| Formula | System | Method | Remark | Result |
|---|---|---|---|---|
| surface step W(CH3)2* + H* → W(CH3)* + CH4* on the (110) face of tungsten | - | harmonic transition-state theory on RPBE//rev-vdW-DF2 | - | log10 of the forward rate constant in s⁻¹ at 200 °C, per site at unit coverages -3.7; log10 of the forward rate constant in s⁻¹ at 300 °C, per site at unit coverages -0.3; log10 of the forward rate constant in s⁻¹ at 400 °C, per site at unit coverages 2.1; log10 of the reverse rate constant in s⁻¹ at 300 °C, per site at unit coverages 0.6 |
| amorphous Al2O3 with 7.2 OH groups/nm² | C atom (bonded to 3 H and C; one of 3 alike) of intact adsorbed GaEt3, coverage 0.90 per nm² | r2SCAN+rVV10 | one small patch, and a learned potential made the glass; the surface is metastable, as it has a lower form | distance from C to its nearest bonded H neighbour 1.09 angstrom; longest C–H bond length 1.10 angstrom; bond length d(C-C) 1.54 angstrom; height above the topmost non-hydrogen atom of the adsorbate-free surface 1.0 angstrom |
| amorphous InGaZnO4 with a low mass density of 5.24 g cm⁻³ | Ga atom (bonded to 5 O; 3.30 Å from the defect) at interstitial H (charge -1; as H on metal; nearest metals Ga at 1.6 Å, Zn at 1.8 Å, Ga at 3.0 Å, Zn at 3.2 Å and Ga at 3.3 Å) | r²SCAN | such values missed their lab check; a learned potential made the glass; usually not the lowest form at this charge | ⁷¹Ga QCC (C_Q) 13.0 MHz; quadrupole asymmetry parameter η 0.35 |
| NH2/OH/NH-terminated amorphous Si2N2O (1.7, 3.4 and 3.4 groups/nm², respectively) | bis(ethylcyclopentadienyl)ruthenium adsorbed, 1.18 nm² cell | transition-state theory on r2SCAN+rVV10 | not checked against measurements; one patch of a glass that a learned potential made; the slab has a lower form | kB T² d ln k_des/dT for molecular desorption at 250 °C 0.85 eV; log10 A (s⁻¹), molecular desorption, 250 °C 17.4; lg(k_des/s⁻¹), molecular desorption, T = 150 °C 7.3; lg(k_des/s⁻¹), molecular desorption, T = 250 °C 9.3; lg(k_des/s⁻¹), molecular desorption, T = 350 °C 10.6; lg(k_des/s⁻¹), molecular desorption, T = 450 °C 11.5 |
| wurtzite GaN with Lu on 50% of the cation sites | stress-free, one quasi-random Ga24Lu24N48 cell | DFT-LDA | the same calculation in r2SCAN+rVV10 missed its lab check | in-plane optical dielectric constant (perpendicular to c) 6.39; ε∞,∥ 6.65 |
| regular network In-O bond near the interface of a-InGaZnO4 with an a-Al2O3 overlayer | 2.0 Å into the amorphous InGaZnO4 from interface 1, total charge 0, reaction: among the atoms of In-O + HF, a step that breaks In-O, In-O, In-O, In-O, Zn-O, O-Al and O-H and forms In-O, In-O, In-F, In-O, O-Al, O-Al and O-H | r2SCAN+rVV10 | one path at one site in one model; a more direct path may be much lower; not checked against measurements | forward activation energy 0.79 eV; reverse energy barrier 1.30 eV |
| amorphous indium gallium zinc oxide with an atomic ratio of In:Ga:Zn = 2:1:2 | H atom (of a hydroxyl; nearest O at 0.991 and 1.72 Å; its O has Ga at 1.96 Å (which has 5 O), In at 2.25 Å (6 O), In at 2.43 Å (5 O)) at interstitial H (charge -1; as a hydroxyl; nearest metals Ga at 2.3 Å, In at 2.4 Å, In at 2.6 Å, Zn at 2.7 Å and In at 2.9 Å) | LAK on r2SCAN geometries | such values missed their lab check, which had only other elements; a learned potential made the glass; metals trap two of the electrons, and in HSE06 such forms are almost never as stable as charge +1 | C_Q(²H) 0.209 MHz; quadrupole asymmetry parameter η 0.12 |
| Si(111) with one H bonded to every outermost Si atom | etch step (*Si)GeI3 + H(g) → *Si• + GeHI3(g) (H• breaking the last Ge-Si back bond, from the Ge side), 1.15 nm² cell | r2SCAN+rVV10 | - | difference in zero-point energy between the transition state and the adsorbed state (TS minus adsorbed) 0.02 eV; change in zero-point energy from the separated reactants to the transition state 0.04 eV; zero-point vibrational energy correction to the adsorption energy before reaction 0.02 eV; ZPE correction to the reaction energy (separated reactants → separated products) 0.19 eV |